Computed values

MoWSi2Ge2 (Cmmm) | RPA@r²SCAN | alloy formation enthalpy from the Cmmm parent compounds MoSiGe and WSiGe 1.517 meV per atom